Within DFT (r2SCAN), La substituting for Ca (next to 10 Cu and 2 Zn) in Ca2Cu3Zn in Fmmm (1 in 12) is found to have a density of states N(E) averaged over approximately EF ± 0.4 eV of 0.477 states/eV per atom. Within MS-B86bl, PtTiSTe3 in P3m1 is found to have a density of states N(E) averaged over approximately EF ± 0.4 eV of 0.511 states/eV per atom, a spin polarization near the Fermi level of 31.11 % and a maximum local spin moment of 0.245 μB. Within DFT (r2SCAN), lanthanum-site strontium in Al4NiLa2Ge2 in I4/mmm (1 in 8) is found to have a density of states N(E) averaged over approximately EF ± 0.4 eV of 0.425 states/eV per atom. Neutral antisite hafnium on the niobium sublattice in NbTa2HfN4 in P3m1 (32-atom cell) was studied in HISS, where its density of states N(E) averaged over approximately EF ± 0.4 eV equals 0.153 states/eV per atom. Within r2SCAN+SOC, Cu2SiTe4 in P-42m is found to have a density of states N(E) averaged over approximately EF ± 0.4 eV of 0.608 states/eV per atom. Sb substituting for P in Nb5Ni4P4 in P-1 (1 in 8) was studied in r2SCAN-L, where its density of states N(E) averaged over approximately EF ± 0.4 eV equals 0.511 states/eV per atom. Cd3Zn2Sc6Si in Amm2 was studied in HISS, where its density of states N(E) averaged over approximately EF ± 0.4 eV equals 0.465 states/eV per atom and its mixing energy relative to Sc6Zn5Si and Sc6Cd5Si in the Cmmm structure equals 18.84 meV per atom. Within vdW-DF-cx, Mg4Au2Ag3 in P-3m1 is found to have a density of states N(E) averaged over approximately EF ± 0.4 eV of 0.266 states/eV per atom. Hf substituting for In (6-fold site) in In3Se4 in R-3m (1 in 12) was studied in r2SCAN+D3(BJ), where its density of states N(E) averaged over approximately EF ± 0.4 eV equals 0.321 states/eV per atom. Within DFT (LDA), ruthenium-site copper in NiRuW2 in P4/mmm (1 in 8) is found to have a density of states N(E) averaged over approximately EF ± 0.4 eV of 0.639 states/eV per atom. Titanium-site niobium (next to 4 Bi and 8 Ti) in BiTi7 in I4/mmm (1 in 28) was studied in DFT-PBEsol (remark: doubtful: it relaxed to a cell whose proportions differ from the given one's by over 8%), where its density of states N(E) averaged over approximately EF ± 0.4 eV equals 1.349 states/eV per atom. Ti3MoSi4 in Cmc21 was studied in TPSS, where its density of states N(E) averaged over approximately EF ± 0.4 eV equals 0.587 states/eV per atom. Carbon-site germanium (next to 2 Ta and 4 Ti) in Ti3TaC4 in Pm-3m (1 in 16) was studied in N12, where its density of states N(E) averaged over approximately EF ± 0.4 eV equals 0.286 states/eV per atom. Within r2SCAN+SOC, GaIn2BSb4 in Pmm2 is found to have a density of states N(E) averaged over approximately EF ± 0.4 eV of 0.064 states/eV per atom. Gallium-site silicon in SnGa2Co2 in P-3m1 (16.7% Si) was studied in hybrid DFT (HSE06), where its density of states N(E) averaged over approximately EF ± 0.4 eV equals 0.406 states/eV per atom. Within optB88-vdW, Al6Rh5Ru in Immm is found to have a density of states N(E) averaged over approximately EF ± 0.4 eV of 0.185 states/eV per atom. Ca2Fe2P2CN in Imma was studied in hybrid DFT (HSE06), where its density of states N(E) averaged over approximately EF ± 0.4 eV equals 0.215 states/eV per atom, its spin polarization near the Fermi level equals 12.55 %, its maximum local spin moment equals 2.442 μB and its mixing energy relative to CaFePN and CaFePC in the P4/nmm structure equals -75.75 meV per atom. Within DFT (r2SCAN), a neutral nitrogen-site vacancy (next to 6 Ta) in WTa2CN2 in P3m1 (24-atom cell) is found to have a density of states N(E) averaged over approximately EF ± 0.4 eV of 0.230 states/eV per atom. Within HSE03, a neutral selenium-site vacancy (site 5 of 5) in W3NbS3Se5 in Cm (24-atom cell) is found to have a density of states N(E) averaged over approximately EF ± 0.4 eV of 0.140 states/eV per atom. Within hybrid DFT (HSE06), a neutral tin-site vacancy (site 1 of 2) in Sn2AuSb in R3m (28-atom cell) is found to have a density of states N(E) averaged over approximately EF ± 0.4 eV of 0.418 states/eV per atom. Rh2Ir7La3 in R-3m was studied in HSE12, where its density of states N(E) averaged over approximately EF ± 0.4 eV equals 0.560 states/eV per atom. purple plague (Al2Au) was studied in MS-B86bl, where its density of states N(E) averaged over approximately EF ± 0.4 eV equals 0.293 states/eV per atom. Within DFT-PBEsol, iridium-site bismuth in IrLaSiN in P4/nmm (1 in 8) is found to have a density of states N(E) averaged over approximately EF ± 0.4 eV of 0.360 states/eV per atom. Within AM05, Ge substituting for Al (next to 6 Al, 1 Co, 1 Cu and 4 W) in W4CoCuAl10 in Pmmm (10% Ge) is found to have a density of states N(E) averaged over approximately EF ± 0.4 eV of 0.433 states/eV per atom, a spin polarization near the Fermi level of -34.32 %, a total spin moment per cell of 1.228 μB and a maximum local spin moment of 1.085 μB.